Rh2Bi (space group Fm-3m), neutral interstitial Rh (Rh(i)), supercell of 24 atoms; r2SCAN; largest atomic shift in the host crystal: 0.040 Å
TiO2(B) (space group C2/m), (100) surface, 11.7 Å film; Buckingham (force field); E_surf: 1.20 J m⁻²; vs measured: TiO2 (rutile, P42/mnm): mean surface energy = 2.2 J/m² (surface enthalpy)
CoNiCuAl3 (space group Amm2), (010) surface, 6.1 Å film; r2SCAN; density of states N(E) averaged over approximately E_F ± 0.2 eV: 0.430 states/eV per atom
ε-Ag3Sn (space group Pmmn), (100) surface plane, 7.2 Å thick layer; PBEsol; E_surf: 0.79 J m⁻²
SnGeSe4 (space group I-4); PBEsol; enthalpy of formation: -0.25 eV atom⁻¹
MgZnO2 (space group C2/m), neutral Zn monovacancy (VZn), 48-atom supercell, referenced to the pure elements; PBE+rVV10L (remark: doubtful: it includes the strain energy of another functional's geometry); formation enthalpy: 4.22 eV
AgCu2Al (space group P3m1), neutral Ag monovacancy (VAg), supercell of 36 atoms; PBE; density of states N(E) averaged over approximately E_F ± 0.4 eV: 0.329 states/eV per atom
niobium phosphide (space group P-6m2); PBEsol; density of states N(E) averaged over approximately E_F ± 0.2 eV: 0.252 states/eV per atom; mean Fermi speed: 3.199 10⁵ m/s
B1 cadmium selenide; r2SCAN (remark: doubtful: the gap is so narrow that the bands may be crossed or inverted); theoretical direct band gap: 1.529 eV; vs measured: CdSe (α, P63mc): band gap = 1.74 eV (298 K)
Mg5ZnO6 (space group Cmmm), neutral O monovacancy (VO) (site 2 of 4), supercell of 24 atoms; PBE0; theoretical largest spacing between adjacent energy levels near the Fermi level: 3.464 eV; theoretical energy gap between occupied and unoccupied states: 3.464 eV
C14 Mg2Y (space group P63/mmc), (10-10) surface, 5.2 Å film; r2SCAN (remark: doubtful: it includes the strain energy of another functional's geometry); E_surf: 0.99 J m⁻²
MnS (space group Fm-3m); PBE (remark: doubtful: it includes the strain energy of another functional's geometry); enthalpy of formation: -0.39 eV atom⁻¹; vs measured: MnS (amorphous): formation enthalpy = -51.1 kcal/mol (298 K, precipitated, pink)
C4AsP3Te2, sheet; PBE (remark: doubtful: it includes the strain energy of another functional's geometry); enthalpy of formation: 0.74 eV atom⁻¹
Tl3AlGa2Se5Te (space group Cm); SevenNet-0+D3(BJ) (machine-learned potential); incompressibility: 30 GPa
Cs4Li2InGaCl12 (space group I4/mmm); PET-OMat-S (machine-learned potential); enthalpy of formation: -1.74 eV atom⁻¹
MgHg2Te3 (space group I-4m2), (100) surface, 4.6 Å film; PBEsol; ionisation energy: 5.28 eV